First-principles data

B3SbAs2 [Imm2], (010) surface, 5.2 Å film | HSEsol (remark: doubtful) | work function φ 5.4 eV